Computed values

Q: What does DFT-HSE06 give for a Hf dopant on a Ti site in TiNbCo6 (space group Fm-3m) (on 1 of 4 sublattice sites)?
A: The electronic density of states near the Fermi level (within about 0.4 eV) is 0.310 states/eV per atom.

Q: What does r²SCAN+D3(BJ) give for La2Pt4Al3Si (space group C222)?
A: The electronic density of states near the Fermi level (within about 0.4 eV) is 0.527 states/eV per atom.

Task: estimate the r²SCAN+SOC result for a neutral Ta-on-Cu antisite in TaIr2Cu (space group P4/mmm) (32 atoms per supercell).
Answer: electronic density of states near the Fermi level (within about 0.4 eV) 0.414 states/eV per atom

Q: What does AM05 give for a Cu dopant on a Fe site (site 2 of 2) in MnFe4Ni15 (space group P4/mmm) (25% Cu doping)?
A: The electronic density of states near the Fermi level (within about 0.4 eV) is 0.951 states/eV per atom, the spin polarisation of the electronic states near the Fermi level is -41.67 %, the M_tot per cell is 20.46 Bohr magnetons and the maximum site-projected spin moment is 3.252 Bohr magnetons.

Q: What does BEEF-vdW give for a La dopant on a Ba site in Ba2Ag3GaAl4 (space group C222) (on 1 of 6 sublattice sites)?
A: The electronic density of states near the Fermi level (within about 0.4 eV) is 0.562 states/eV per atom.

Q: What does DFT-PBEsol give for a Mo dopant on a vanadium site in TiAl3-type VPd3 (on 1 of 8 sublattice sites) (remark: doubtful)?
A: The electronic density of states near the Fermi level (within about 0.4 eV) is 0.847 states/eV per atom, the spin polarisation of the electronic states near the Fermi level is 13.24 %, the M_tot per cell is 1.721 Bohr magnetons and the maximum site-projected spin moment is 1.092 Bohr magnetons.

Task: estimate the HSEsol result for LaZnGa3 (space group P-1).
Answer: electronic density of states near the Fermi level (within about 0.4 eV) 0.258 states/eV per atom

Q: What does DFT-r2SCAN give for a neutral Sc vacancy in Sc3Zr5N8 (space group R-3m) (32-atom cell)?
A: The electronic density of states near the Fermi level (within about 0.4 eV) is 0.214 states/eV per atom.